First-principles data

16-formula-unit wurtzite CaO supercell with 1 Zn_Ca, stress-free; r²SCAN+rVV10 (remark: not checked against measurements; the wurtzite cell's phonons weren't tested); energy relative to the B1 phase 218.7 meV per formula unit